{"formula": "ZrO2 (Pca2₁) doped with Ce at 12.5% of the cation sublattice", "case": "-2% biaxially strained (111) film, disorder represented by a single Zr28Ce4O64 SQS, concerted polarization flip along the tetragonal pathway", "xc": "r2SCAN", "remark": "the same calculation in r2SCAN+rVV10 missed its lab check; real films switch at far lower fields", "E_c,int from the path's maximum slope, forward direction [MV/cm]": 6.6, "intrinsic coercive field from max. dE/dP along the path, backward switching [MV/cm]": 4.3}
{"formula": "wurtzite ZnO with 8.33% Be on the cation sublattice", "case": "(0001) film with ε_xx = ε_yy = -1% in the film plane, one Zn44Be4O48 SQS supercell, all dipoles reversed together via the layered hexagonal structure", "xc": "PBEsol", "remark": "the same calculation in r2SCAN+rVV10 missed its lab check; real films switch at far lower fields", "E_c,int from the path's maximum slope, forward direction [MV/cm]": 34.6, "intrinsic coercive field from max. dE/dP along the path, backward switching [MV/cm]": 35.2}
{"formula": "polar orthorhombic (Pca21) HfO2 with Y on 6.25% of the cation sites and W on 3.12% of the cation sites", "case": "stress-free, one quasi-random Hf29Y2WO64 cell, uniform polarization reversal with the polar and spacer layers swapping roles", "xc": "PBEsol", "remark": "the same calculation in r2SCAN+rVV10 missed its lab check; another path to the same state is lower; real films switch at far lower fields", "E_c,int from the path's maximum slope, forward direction [MV/cm]": 13.2, "intrinsic coercive field from max. dE/dP along the path, backward switching [MV/cm]": 14.4}
{"formula": "cation-codoped polar orthorhombic ZrO2 containing La (6.25% of cation sites) and Ta (6.25% of cation sites)", "case": "0% biaxially strained (001) film, disorder represented by a single Zr28La2Ta2O64 SQS, concerted polarization flip along the tetragonal pathway", "xc": "LDA", "remark": "the same calculation in r2SCAN+rVV10 missed its lab check; real films switch at far lower fields", "E_c,int from the path's maximum slope, forward direction [MV/cm]": 8.2, "intrinsic coercive field from max. dE/dP along the path, backward switching [MV/cm]": 7.3}
{"formula": "(Mg, Ta)-codoped w-GaN with Mg on 8.33% and Ta on 4.17% of cation sites", "case": "fully relaxed, one Ga42Mg4Ta2N48 SQS, uniform switching through the layered hexagonal (P6_3/mmc) structure", "xc": "LDA", "remark": "the same calculation in r2SCAN+rVV10 missed its lab check; real films switch at far lower fields", "E_c,int from the path's maximum slope, forward direction [MV/cm]": 33.7, "intrinsic coercive field from max. dE/dP along the path, backward switching [MV/cm]": 34.7}
{"formula": "In-substituted polar orthorhombic HfO2 with In on 6.25% of cation sites and 1.56% of the O sites vacant to compensate it", "case": "(111)-oriented film at +2% epitaxial strain, biaxial, one Hf30In2O63 special quasirandom structure, uniform switching through the Pbcm phase, oxygen ions passing through the cation planes", "xc": "r²SCAN+rVV10", "remark": "this method missed its lab check; real films switch at far lower fields", "E_c,int from the path's maximum slope, forward direction [MV/cm]": 18.8, "intrinsic coercive field from max. dE/dP along the path, backward switching [MV/cm]": 19.8}
{"formula": "wurtzite BeO with 41.7% Mg on the cation sublattice", "case": "fully relaxed, one Be28Mg20O48 SQS, uniform switching through the layered hexagonal (P6_3/mmc) structure", "xc": "r2SCAN", "remark": "the same calculation in r2SCAN+rVV10 missed its lab check; real films switch at far lower fields", "E_c,int from the path's maximum slope, forward direction [MV/cm]": 32.3, "intrinsic coercive field from max. dE/dP along the path, backward switching [MV/cm]": 38.7}
{"formula": "(Zn, W)-codoped w-GaN with Zn on 12.5% and W on 4.17% of cation sites", "case": "fully relaxed, one Ga40Zn6W2N48 SQS, uniform switching through the layered hexagonal (P6_3/mmc) structure", "xc": "r2SCAN", "remark": "the same calculation in r2SCAN+rVV10 missed its lab check; real films switch at far lower fields", "E_c,int from the path's maximum slope, forward direction [MV/cm]": 30.5, "intrinsic coercive field from max. dE/dP along the path, backward switching [MV/cm]": 30.9}
{"formula": "Zn-substituted polar orthorhombic Hf0.5Zr0.5O2 with Zn on 3.12% of cation sites and 1.56% of the O sites vacant to compensate it", "case": "(001)-oriented film at +2% epitaxial strain, biaxial, one Zr16Hf15ZnO63 special quasirandom structure, uniform switching through the Pbcm phase, oxygen ions passing through the cation planes", "xc": "r²SCAN+rVV10", "remark": "this method missed its lab check; real films switch at far lower fields", "E_c,int from the path's maximum slope, forward direction [MV/cm]": 14.8, "intrinsic coercive field from max. dE/dP along the path, backward switching [MV/cm]": 14.8}
{"formula": "w-Al0.75Sc0.25N:(Be,O) with Be substituting 2.08% of cations and O substituting 2.08% of anions", "case": "fully relaxed, one Al35Sc12BeN47O SQS, uniform switching through the layered hexagonal (P6_3/mmc) structure", "xc": "r2SCAN", "remark": "the same calculation in r2SCAN+rVV10 missed its lab check; real films switch at far lower fields", "E_c,int from the path's maximum slope, forward direction [MV/cm]": 18.5, "intrinsic coercive field from max. dE/dP along the path, backward switching [MV/cm]": 17.9}
{"formula": "Hf0.5Zr0.5O2 (Pca2₁) doped with Ti at 12.5% of the cation sublattice", "case": "0% biaxially strained (111) film, disorder represented by a single Hf14Zr14Ti4O64 SQS, concerted polarization flip along the tetragonal pathway", "xc": "LDA", "remark": "the same calculation in r2SCAN+rVV10 missed its lab check; the tetragonal structure is distorted; real films switch at far lower fields", "E_c,int from the path's maximum slope, forward direction [MV/cm]": 10.3, "intrinsic coercive field from max. dE/dP along the path, backward switching [MV/cm]": 14.8}
{"formula": "cation-codoped polar orthorhombic Hf0.5Zr0.5O2 containing Ge (6.25% of cation sites) and Ti (6.25% of cation sites)", "case": "zero stress, single Hf14Zr14Ge2Ti2O64 SQS cell, homogeneous polarization switching with polar and spacer layers interchanged", "xc": "r2SCAN", "remark": "the same calculation in r2SCAN+rVV10 missed its lab check; another path to the same state is lower; real films switch at far lower fields", "E_c,int from the path's maximum slope, forward direction [MV/cm]": 4.7, "intrinsic coercive field from max. dE/dP along the path, backward switching [MV/cm]": 6.1}
{"formula": "HfO2 (Pca2₁) doped with Sn at 6.25% of the cation sublattice", "case": "(001)-oriented film at 0% epitaxial strain, biaxial, one Hf30Sn2O64 special quasirandom structure, uniform switching through the Pbcm phase, oxygen ions passing through the cation planes", "xc": "r²SCAN+rVV10", "remark": "this method missed its lab check; real films switch at far lower fields", "E_c,int from the path's maximum slope, forward direction [MV/cm]": 17.1, "intrinsic coercive field from max. dE/dP along the path, backward switching [MV/cm]": 17.2}
{"formula": "polar orthorhombic (Pca21) ZrO2 with Mg on 3.12% of the cation sites and Nb on 6.25% of the cation sites", "case": "stress-free, one quasi-random Zr29Nb2MgO64 cell, uniform polarization reversal with oxygen crossing the cation planes, through Pbcm", "xc": "r2SCAN", "remark": "the same calculation in r2SCAN+rVV10 missed its lab check; real films switch at far lower fields", "E_c,int from the path's maximum slope, forward direction [MV/cm]": 14.0, "intrinsic coercive field from max. dE/dP along the path, backward switching [MV/cm]": 14.2}
{"formula": "(Ca, Ti)-codoped w-AlN with Ca on 8.33% and Ti on 8.33% of cation sites", "case": "(0001) film with ε_xx = ε_yy = +3% in the film plane, one Al40Ca4Ti4N48 SQS supercell, all dipoles reversed together via the layered hexagonal structure", "xc": "r2SCAN", "remark": "the same calculation in r2SCAN+rVV10 missed its lab check; real films switch at far lower fields", "E_c,int from the path's maximum slope, forward direction [MV/cm]": 19.9, "intrinsic coercive field from max. dE/dP along the path, backward switching [MV/cm]": 18.6}
{"formula": "polar orthorhombic (Pca21) HfO2 with Ca on 6.25% of the cation sites and compensating vacancies on 3.12% of the O sites", "case": "(001) film at -2% biaxial strain, one quasi-random Hf30Ca2O62 cell, uniform polarization reversal with oxygen crossing the cation planes, through Pbcm", "xc": "LDA", "remark": "the same calculation in r2SCAN+rVV10 missed its lab check; real films switch at far lower fields", "E_c,int from the path's maximum slope, forward direction [MV/cm]": 22.6, "intrinsic coercive field from max. dE/dP along the path, backward switching [MV/cm]": 22.8}
{"formula": "cation-codoped polar orthorhombic ZrO2 containing Zn (3.12% of cation sites) and Mo (3.12% of cation sites)", "case": "unstressed, one Zr30ZnMoO64 SQS, uniform polarization inversion, SA-type oxygen displacement across the cation planes, Pbcm structure on the path", "xc": "LDA", "remark": "the same calculation in r2SCAN+rVV10 missed its lab check; real films switch at far lower fields", "E_c,int from the path's maximum slope, forward direction [MV/cm]": 14.0, "intrinsic coercive field from max. dE/dP along the path, backward switching [MV/cm]": 13.9}
{"formula": "polar orthorhombic (Pca21) HfO2 with Y on 12.5% of the cation sites and compensating vacancies on 3.12% of the O sites", "case": "(001) film at -2% biaxial strain, one quasi-random Hf28Y4O62 cell, uniform polarization reversal through the tetragonal structure", "xc": "r²SCAN+rVV10", "remark": "this method missed its lab check; real films switch at far lower fields", "E_c,int from the path's maximum slope, forward direction [MV/cm]": 8.7, "intrinsic coercive field from max. dE/dP along the path, backward switching [MV/cm]": 4.1}
{"formula": "wurtzite AlN with Mg on 16.7% of the cation sites and Ti on 16.7% of the cation sites", "case": "(0001) film at +2% biaxial strain, one quasi-random Al32Mg8Ti8N48 cell, uniform polarization reversal through the layered hexagonal structure", "xc": "r²SCAN+rVV10", "remark": "this method missed its lab check; real films switch at far lower fields", "E_c,int from the path's maximum slope, forward direction [MV/cm]": 14.5, "intrinsic coercive field from max. dE/dP along the path, backward switching [MV/cm]": 14.1}
{"formula": "Hf0.5Zr0.5O2 (Pca2₁) doped with Ce at 12.5% of the cation sublattice", "case": "-2% biaxially strained (001) film, disorder represented by a single Hf14Zr14Ce4O64 SQS, concerted polarization flip along the tetragonal pathway", "xc": "r²SCAN+rVV10", "remark": "this method missed its lab check; real films switch at far lower fields", "E_c,int from the path's maximum slope, forward direction [MV/cm]": 10.7, "intrinsic coercive field from max. dE/dP along the path, backward switching [MV/cm]": 9.7}
{"formula": "ZrO2, polar orthorhombic Pca21 structure, O sublattice 3.12% vacant with no charge compensation", "case": "(111) film strained 0% biaxially, Zr32O62 model cell, uniform switching in which each polar layer turns spacer and each spacer turns polar", "xc": "PBEsol", "remark": "the same calculation in r2SCAN+rVV10 missed its lab check; real films switch at far lower fields", "E_c,int from the path's maximum slope, forward direction [MV/cm]": 11.4, "intrinsic coercive field from max. dE/dP along the path, backward switching [MV/cm]": 8.0}
{"formula": "Ba-substituted polar orthorhombic Hf0.5Zr0.5O2 with Ba on 3.12% of cation sites and 1.56% of the O sites vacant to compensate it", "case": "(111) thin film, in-plane biaxial strain +3%, one Zr16Hf15BaO63 quasirandom supercell, homogeneous ferroelectric switching along the polar/spacer layer-exchange path", "xc": "r²SCAN+rVV10", "remark": "this method missed its lab check; real films switch at far lower fields", "E_c,int from the path's maximum slope, forward direction [MV/cm]": 9.8, "intrinsic coercive field from max. dE/dP along the path, backward switching [MV/cm]": 9.6}
{"formula": "polar orthorhombic (Pca21) HfO2 with Ag on 6.25% of the cation sites and compensating vacancies on 4.69% of the O sites", "case": "stress-free, one quasi-random Hf30Ag2O61 cell, uniform polarization reversal with oxygen crossing the cation planes, through Pbcm", "xc": "r2SCAN", "remark": "the same calculation in r2SCAN+rVV10 missed its lab check; real films switch at far lower fields", "E_c,int from the path's maximum slope, forward direction [MV/cm]": 25.8, "intrinsic coercive field from max. dE/dP along the path, backward switching [MV/cm]": 18.2}
{"formula": "Ga-doped wurtzite ZnO with Ga on 4.17% of cation sites and charge-compensating vacancies on 2.08% of cation sites", "case": "fully relaxed, one Zn45Ga2O48 SQS, uniform switching through the layered hexagonal (P6_3/mmc) structure", "xc": "r2SCAN", "remark": "the same calculation in r2SCAN+rVV10 missed its lab check; real films switch at far lower fields", "E_c,int from the path's maximum slope, forward direction [MV/cm]": 17.9, "intrinsic coercive field from max. dE/dP along the path, backward switching [MV/cm]": 16.7}